{"compound": "WN in contact with 3C-SiC(100)", "method": "r2SCAN with HSE06 band edges", "remark": "this method failed its lab check", "φBn [eV]": 0.23, "φBp [eV]": 1.99, "lab value": "WN on SiC (4H): Schottky barrier for electrons 0.91 eV (n-type, before anneal)"}
{"compound": "a-Ga0.8Nd0.2O1.5/WSe2 monolayer interface", "method": "r2SCAN with hybrid band edges", "remark": "a learned potential made the glass; this method failed its lab check; 4f levels left out", "conduction band offset (CBO, the insulator relative to the semiconductor) [eV]": 0.267, "valence band offset (VBO, barrier for holes) [eV]": 2.991}
{"compound": "Fd-3m HfW2(110) on Ia-3 Y2O3(110)", "method": "r2SCAN+rVV10 with HSE06 band edges", "remark": "this method failed a lab check: a barrier's change between two metals on one substrate", "φBn [eV]": 1.40, "φBp [eV]": 4.28}
{"compound": "Ta2C(10-10)/Bi2Ti4O11(100)", "method": "r2SCAN+rVV10 with HSE06 band edges", "remark": "this method failed a lab check: a barrier's change between two metals on one substrate", "φBn [eV]": 0.33, "φBp [eV]": 3.23}
{"compound": "Pb(111) on a bixbyite-structured In2O3(110) substrate", "method": "r2SCAN+rVV10 with HSE06 band edges", "φBn [eV]": -0.23}
{"compound": "P63/mmc Ti(0001) on Cmcm AgCuS(001)", "method": "r2SCAN+rVV10 with HSE06 band edges", "remark": "this method failed a lab check: a barrier's change between two metals on one substrate", "φBn [eV]": 0.81, "φBp [eV]": 0.31}
{"compound": "ZrCu5 in contact with c-BN(110)", "method": "r2SCAN with HSE06 band edges", "remark": "this method failed its lab check", "φBn [eV]": 2.47, "φBp [eV]": 3.31}
{"compound": "TaPd2 in contact with GaN(000-1)", "method": "r2SCAN with HSE06 band edges", "remark": "this method failed its lab check", "φBn [eV]": 1.11, "φBp [eV]": 2.05}
{"compound": "Nb4N5 in contact with SiGe(110)", "method": "r2SCAN with HSE06 band edges", "remark": "this method failed its lab check", "φBn [eV]": 0.74, "φBp [eV]": 0.29}
{"compound": "TiSi in contact with AlP(001)", "method": "r2SCAN with HSE06 band edges", "remark": "this method failed a lab check: a barrier's change between two contacts on one III–V crystal; this method failed a lab check: a barrier's change between two nitrides or other such compounds on Si or Ge", "φBn [eV]": 0.50, "φBp [eV]": 1.75}
{"compound": "VPd2 in contact with AlGaAs2(110)", "method": "r2SCAN with HSE06 band edges", "remark": "this method failed its lab check", "φBn [eV]": 0.93, "φBp [eV]": 0.81}
{"compound": "Er(0001)/ScN(100)", "method": "r2SCAN+rVV10 with HSE06 band edges", "remark": "this method failed a lab check: a barrier's change between two metals on one substrate; 4f levels left out", "φBn [eV]": -0.18, "φBp [eV]": 1.10}
{"compound": "Tl(0001) on a SnO2(110) substrate", "method": "r2SCAN+rVV10 with HSE06 band edges", "φBn [eV]": -0.46}
{"compound": "Cd(0001) on ZnO(10−10) (wurtzite structure)", "method": "r2SCAN+rVV10 with HSE06 band edges", "φBn [eV]": 0.08}
{"compound": "Pm-3m HfIr3(100) on P42/nmc ZrO2(001)", "method": "r2SCAN+rVV10 with HSE06 band edges", "remark": "this method failed a lab check: a barrier's change between two metals on one substrate", "φBn [eV]": 0.96, "φBp [eV]": 4.73}
{"compound": "a-Nb0.8Tb0.2O2.3/GaN interface", "method": "r2SCAN with hybrid band edges", "remark": "a learned potential made the glass; this method failed a lab check: barrier for electrons; 4f levels left out", "conduction band offset (CBO, the insulator relative to the semiconductor) [eV]": 0.795}
{"compound": "SnO monolayer on a Ta(110) electrode", "method": "r2SCAN+rVV10 with HSE06 band edges", "remark": "this method failed a lab check: a barrier's change between two contacts, against spectra", "φBn [eV]": 1.536, "φBp [eV]": 2.452}
{"compound": "RuAl(111)/YOF(0001)", "method": "r2SCAN+rVV10 with HSE06 band edges", "remark": "this method failed a lab check: a barrier's change between two metals on one substrate", "φBn [eV]": 3.17, "φBp [eV]": 3.49}
{"compound": "Pt(111) on In2O3(01−12) (corundum structure)", "method": "r2SCAN+rVV10 with HSE06 band edges", "φBn [eV]": 0.31}
{"compound": "Im-3m Fe(110) on F-43m SiC(110)", "method": "r2SCAN+rVV10 with HSE06 band edges", "remark": "this method failed a lab check: a barrier's change between two metals on one substrate", "φBn [eV]": 0.49, "φBp [eV]": 1.73}
{"compound": "Li(110) on an α-silicon nitride-structured Si3N4(0001) substrate", "method": "r2SCAN+rVV10 with HSE06 band edges", "φBn [eV]": 3.03}
{"compound": "V2C(111)/LuTaO4(11-1)", "method": "r2SCAN+rVV10 with HSE06 band edges", "remark": "this method failed a lab check: a barrier's change between two metals on one substrate", "φBn [eV]": 1.22, "φBp [eV]": 4.49}
{"compound": "C impurity on the Si site at the interface between C54-phase TiSi2(111) and Si(001)", "system": "areal density 1.12 × 10¹⁴ cm⁻²", "method": "HSE06", "remark": "another sort of site lies lower; a lone dopant may differ; an idealized interface; the same calculation in r2SCAN failed its lab check", "n-type SBH [eV]": 0.47, "valence-band Schottky barrier [eV]": 0.68}
{"compound": "GdSi in contact with InGaP2(110)", "method": "r2SCAN with HSE06 band edges", "remark": "this method failed a lab check: a barrier's change between two contacts on one III–V crystal; this method failed a lab check: a barrier's change between two nitrides or other such compounds on Si or Ge; 4f levels left out", "φBn [eV]": 0.79, "φBp [eV]": 0.94}
{"compound": "monolayer SnO on Ti(0001)", "method": "r2SCAN+rVV10 with HSE06 band edges", "remark": "the sheet didn't stay whole; this method failed a lab check: a barrier's change between two contacts, against spectra", "φBn [eV]": 1.607, "φBp [eV]": 2.381}
{"compound": "a-B0.8Al0.2O1.5/Si interface", "method": "r2SCAN with hybrid band edges", "remark": "a learned potential made the glass; this method failed its lab check", "conduction band offset (CBO, the insulator relative to the semiconductor) [eV]": 2.571, "valence band offset (VBO, barrier for holes) [eV]": 5.628}
{"compound": "Nb3Rh in contact with In2AsP(001)", "method": "r2SCAN with HSE06 band edges", "remark": "this method failed its lab check", "φBn [eV]": -0.02, "φBp [eV]": 0.77}
{"compound": "type-B CoSi2 contact on Si(111), CoSi2(111)∥Si(111), with Sb dopant atoms on interfacial Si sites", "system": "areal density 1.95 × 10¹⁴ cm⁻²", "method": "r2SCAN", "remark": "a lone dopant may differ; an idealized interface; this method failed its lab check", "n-type SBH [eV]": 0.22, "valence-band Schottky barrier [eV]": 0.56}
{"compound": "CuAu(101) on AlF3(01−12) (rhombohedral trifluoride structure)", "method": "r2SCAN+rVV10 with HSE06 band edges", "φBn [eV]": 2.48}
{"compound": "C in place of Ge at the interface of NiGe(001) on Ge(001)", "system": "1.03×10¹⁴ per cm²", "method": "r2SCAN", "remark": "another sort of site lies lower; the Fermi level reaches a band edge; an idealized interface; this method failed its lab check", "n-type SBH [eV]": 0.32, "valence-band Schottky barrier [eV]": 0.03}
{"compound": "Pt2Si on Si(001), with segregated Mg", "method": "r2SCAN with HSE06 band edges", "remark": "this method failed its lab check", "φBn [eV]": 0.50, "φBp [eV]": 0.62}
{"compound": "Y3Ge5(010)/trigonal SiO2(10-10)", "method": "r2SCAN+rVV10 with HSE06 band edges", "remark": "this method failed a lab check: a barrier's change between two metals on one substrate", "φBn [eV]": 3.01, "φBp [eV]": 4.86}